At the r2SCAN meta-GGA level, Fe substituting for Ga at the (111) coherent twin boundary in gallium(III) antimonide [No. 216] (a rotation twin, charge 0) shows a Bader charge of Fe (on the site nearest the fault plane) of 0.55 e, a distance from Fe to its nearest atom (on the site nearest the fault plane) of 2.622 Å, a Bader charge of Fe (far from the fault) of 0.55 e, a distance from Fe to its nearest atom (far from the fault) of 2.619 Å and a relaxation volume (far from the fault) of -1.8 Å³. At the r2SCAN meta-GGA level, an In atom (neighbours O at 2.14, 2.14, 2.18, 2.23, 2.34 and 2.35 Å; nearest metal In at 3.13 Å; 4.42 Å from the defect) at an O vacancy (charge +1; the missing O was bonded to 3 In; nearest metals In at 2.0 Å, In at 2.0 Å, In at 2.2 Å, Ga at 3.5 Å and Zn at 3.7 Å) in amorphous In-Ga-Zn oxide (In:Ga:Zn = 3:1:2) (remark: not checked against measurements; a learned potential made the glass; this method's Ga and In couplings were 30 to 70% too small in two measured radicals; the isotropic part lacks core polarization; this form is never the stable one in HSE06) shows an isotropic ¹¹⁵In hyperfine coupling of 132 MHz, a principal ¹¹⁵In hyperfine value (smallest in size) of 129 MHz, a principal ¹¹⁵In hyperfine value (middle in size) of 129 MHz and a principal ¹¹⁵In hyperfine value (largest in size) of 138 MHz. At the HSE06 on r²SCAN+rVV10 geometries level, a free-standing (101) slab of polar orthorhombic (Pca21) ZrO$_{2}$ with 8 cation layers (polar axis c, at +1.5% biaxial strain, bare) (remark: not checked against measurements; includes the effect of the field from its faces' net charge; it may have no barrier to the lower form; only metastable) shows an excess energy per surface area (mean of both faces, relative to the equally strained crystal) of 1.706 J/m² and an energy relative to the bulk monoclinic (P21/c) phase without strain of 590.1 meV per cation. At the ωB97M-V//ωB97X-D3(BJ) level, the gas-phase dissociation IrFCl3⁺ → IrFCl2⁺ + Cl (remark: not checked against measurements; a ground state's spin is unsure) shows a dissociation energy at 0 K of 2.17 eV. At the HSE06 on r²SCAN+rVV10 geometries level, Fe-doped monoclinic ZrO$_{2}$ (P21/c) with Fe on 6.25% of cation sites and charge-compensating vacancies on 1.56% of O sites (stress-free, one quasi-random Zr30Fe2O63 cell) (remark: not checked against measurements) shows a theoretical band gap (counting any defect levels) of 3.80 eV. According to DFT (PBEsol), Hf_Si–V_Si defect complex in dihafnium silicide [No. 140] (remark: the same calculation in r2SCAN missed its lab check on diffusion in compounds) has an effective formation energy (stoichiometric crystal at 300 °C) of 5.24 eV. According to B2GP-PLYP-D3(BJ)//ωB97X-D3(BJ), the gas-phase dissociation GaBr3(thf) → GaBr3 + THF (thf: tetrahydrofuran) (remark: not checked against measurements) has a bond dissociation energy at 0 K of 1.23 eV. At the r²SCAN with HSE06 band edges level, La incorporated on the B sublattice in cubic boron monoarsenide (in the growth that favours it most, with chemical potentials relative to the elements of -3.68 eV for La and -0.24 eV for B) (remark: not converged with the cell's size; not checked against measurements) shows a formation energy with Fermi level at valence band top (charge +2) of 8.49 eV, a formation energy with Fermi level at valence band top (charge +1) of 8.26 eV, a formation energy with Fermi level at valence band top (charge 0) of 8.69 eV and a formation energy with Fermi level in mid gap of 8.69 eV.